Simulation summary

Crystal, Symmetry, Method, Result
Ag4Ga2Y3, No. 12, r²SCAN, single-crystal elastic constant C44 33.8 GPa; single-crystal elastic constant C55 33.8 GPa; single-crystal elastic constant C66 32.9 GPa; single-crystal elastic constant C15 -13.8 GPa; single-crystal elastic constant C25 -13.9 GPa; single-crystal elastic constant C35 -15.8 GPa
Sr2RhPdZn, Imm2, r²SCAN, average volume per atom 23.2 Å³ per atom
Ca5Pd4Pt, P4/mmm, r²SCAN, ε′(633 nm) -13; imaginary part of the relative permittivity at 633 nm 8.8
B7FO13Zn3 boracite, -, r²SCAN, incompressibility 152 GPa
CCl2OS, No. 14, r²SCAN + spin-orbit coupling, SOC-corrected r2SCAN band gap 3.29 eV
La2SrZn, No. 123, r²SCAN, G 15.4 GPa; E-modulus 38.7 GPa; Poisson's ratio (μ) 0.26; calculated density 4.82 g/cm³; bulk modulus (K) 26.3 GPa; universal anisotropy 0.06
Pt3Rh8, No. 12, r²SCAN, position of the reflectivity dip 400 nm; reflectance at the local minimum of the reflection spectrum 75 %
Ba4Ir2O10Rh, No. 36, r²SCAN, energy above the ground-state hull 0.0 meV atom⁻¹; E_coh 5.30 eV/atom; calculated density 7.85 g/cm³; ΔE_f with SOC -2.000 eV/atom